Calculated properties

CH3CH2CH2CH adsorbed on W(110) was studied in rev-vdW-DF2, where its shortest bond from adsorbate C to surface W equals 2.16 Å, its shortest bond from adsorbate H to surface W equals 1.97 Å, its longest C-H bond length within the adsorbate equals 1.20 Å and its longest C-C bond length within the adsorbate equals 1.53 Å.